Calculated properties

formula; symmetry; case; functional; result
trigonal LiPaNpO₆; P-31c; -; DFT-r2SCAN; theoretical band gap 2.1 eV
cubic Ra₂CmSbO₆; Fm-3m; -; DFT-HSE06; theoretical band gap 4.2 eV
Sc6ZrSn; P4/mmm; -; DFT-r2SCAN; "interband ε2 (0.5 eV) 70; interband ε2 (0.75 eV) 52; interband ε2 (1 eV) 33; interband ε2 (1.25 eV) 28; interband ε2 (1.5 eV) 25; interband ε2 (2 eV) 17"
monoclinic La₂GaAlO₆; C2/m; -; DFT-r2SCAN; density 6.89 g/cm³
Ca4FeSn8; Pmm2; 119Sn Mössbauer spectrum; DFT-r2SCAN; mean isomer shift against CaSnO3 or SnO2 2.29 mm/s
tetragonal BaSnP; P4/nmm; -; r2SCAN+rVV10; "elastic constant (C11) 58.6 GPa; elastic constant (C12) 45.4 GPa; elastic constant (C13) 9.0 GPa; elastic constant (C33) 120 GPa; elastic constant (C44) 6.6 GPa; elastic constant (C66) 41.0 GPa"
BaYMg2; P4/mmm; -; DFT-r2SCAN; formation energy 0.0 eV per atom
monoclinic Sr₄WN₄Cl₂; P2₁/m; -; DFT-r2SCAN; "electron mass (along b) 0.49 m_e; electron mass (at 15° from [101]) 0.58 m_e; electron mass (along [10−1]) 0.64 m_e"
monoclinic Rb₃KNp₂Se₆; C2/m; -; r2SCAN+rVV10; "energy above hull 37 meV/atom; cohesive energy 4.03 eV/atom; density 5.29 g/cm³; formation energy with spin-orbit coupling -1.570 eV/atom"
orthorhombic Rb₃TaS₄; Pnma; -; r2SCAN+rVV10 shifted to the HSE06 gap; "refractive index at 589 nm (along a) 2.07; refractive index at 589 nm (along b) 2.09; refractive index at 589 nm (along c) 2.07"
ThAl2; P6/mmm; -; DFT-r2SCAN; "wavelength (dip in reflectance) 550 nm; reflectance (dip in reflectance) 57 %"
cubic V₆NiPd; Pm-3; -; DFT-r2SCAN; formation energy -0.2 eV per atom
tetragonal Sc₄BSeS₂; I-4m2; -; DFT-r2SCAN; "permittivity at 633 nm (ε1) 3.0; permittivity at 633 nm (ε2) 8.5"
hexagonal LuAgSn; P6₃mc; -; DFT-r2SCAN; resistivity times mean free path along worst axis 113 ×10⁻¹⁶ Ω m²
triclinic NiRu₄Ir₇; P-1; -; DFT-r2SCAN; states at the Fermi level 0.96 per eV per atom
C10H10F3NO7; P-1; -; r2SCAN+rVV10; "field gradient Vzz (N) -7.23 ×10²¹ V/m²; field gradient's asymmetry (N) 0.41; quadrupole coupling size (N) 3.57 MHz; highest NQR line (N) 3.04 MHz"